| compound | space group | case | functional | remark | surface energy per unit area [J/m^2] |
|---|---|---|---|---|---|
| LiCd<sub>2</sub>InTe<sub>4</sub>(110) | I-4 | - | r2SCAN meta-GGA | may be polar | 0.35 |
| GeO<sub>2</sub>(311) | Fd-3m | - | r2SCAN meta-GGA | - | 1.14 |
| Cu<sub>2</sub>GaBS<sub>4</sub>(111) | I-42m | - | r2SCAN+rVV10 | may be polar | 0.76 |
| Fe<sub>5</sub>Ga<sub>3</sub>(110) | I4/mmm | - | r2SCAN meta-GGA | - | 1.74 |
| SrYMnFeO<sub>6</sub>(02-21) | R3 | - | r2SCAN+U | - | 1.40 |
| CsBC<sub>2</sub>O<sub>6</sub>(110) | I-42d | - | r2SCAN meta-GGA | - | 0.36 |
| Y<sub>2</sub>RhSb(102) | Pnma | - | r2SCAN meta-GGA | - | 1.07 |
| Y<sub>3</sub>FeNi(10-1) | C2/m | - | r2SCAN meta-GGA | - | 0.92 |
| LuMnAsTe(111) | P4/nmm | - | r2SCAN+rVV10 | - | 0.88 |
| ZrTi<sub>3</sub>Cr<sub>2</sub>Mn<sub>6</sub>(11-20) | P3m1 | - | r2SCAN meta-GGA | - | 1.93 |
| Ho<sub>2</sub>In<sub>3</sub>(310) | P4/m | - | r2SCAN meta-GGA | - | 0.95 |
| perovskite CaNbO<sub>3</sub>(021) | - | - | r2SCAN meta-GGA | - | 1.41 |
| alpha-SbO<sub>2</sub>(010) | - | - | r2SCAN meta-GGA | perhaps lowered by a distortion | 1.03 |
| Ca<sub>2</sub>SiO<sub>4</sub>(112) | I-42d | - | r2SCAN meta-GGA | - | 1.25 |
| La5As4H | I4/m | (001) surface | r2SCAN meta-GGA | - | 0.59 |
| MgAgIn3Bi4 | P-43m | (221) surface | r2SCAN+rVV10 | - | 0.48 |
| V<sub>2</sub>Fe<sub>4</sub>BeSi(01-12) | R-3m | without spin polarization | r2SCAN meta-GGA | - | 3.84 |
| In<sub>2</sub>Ge<sub>2</sub>Te(107) | I4<sub>1</sub>/amd | - | r2SCAN+rVV10 | - | 0.69 |
| Mn<sub>2</sub>FeBe(112) | Imm2 | - | r2SCAN meta-GGA | - | 2.02 |
| Sr<sub>2</sub>La<sub>2</sub>Mn<sub>3</sub>AlSi<sub>4</sub>B<sub>12</sub>(100) | C2 | - | r2SCAN meta-GGA | - | 1.56 |
| Rb6As2TeSe3S4 | P21/m | (001) surface | r2SCAN meta-GGA | - | 0.20 |
| Cu<sub>2</sub>ZnSiSeS<sub>3</sub>(001) | Cm | - | r2SCAN meta-GGA | - | 0.47 |
| P<sub>3</sub>N<sub>5</sub>(100) | P2<sub>1</sub>/c | - | r2SCAN meta-GGA | - | 0.99 |
| CdZn<sub>2</sub>S<sub>3</sub>(22-1) | Cc | - | r2SCAN meta-GGA | may be polar | 0.68 |
| AgInS<sub>2</sub>(11-20) | R-3m | - | r2SCAN meta-GGA | - | 0.38 |
| Co<sub>2</sub>NiZnGa<sub>2</sub>(11-20) | P-3m1 | - | r2SCAN meta-GGA | - | 1.61 |
| MnFe | P4/nmm | (102) surface | r2SCAN meta-GGA | - | 2.16 |
| Zr<sub>5</sub>N<sub>6</sub>(001) | Cmcm | - | r2SCAN meta-GGA | - | 1.43 |
| Mn<sub>2</sub>IrPd<sub>2</sub>(151) | Cmmm | - | r2SCAN meta-GGA | - | 1.75 |
| half-Heusler LiMnAs(331) | - | - | r2SCAN meta-GGA | - | 0.76 |
| Ba<sub>3</sub>SrHf<sub>2</sub>Re<sub>2</sub>O<sub>12</sub>(210) | Pn-3m | - | r2SCAN meta-GGA | - | 1.68 |
| Mo3Mn | P4/mmm | (112) surface | r2SCAN meta-GGA | - | 3.02 |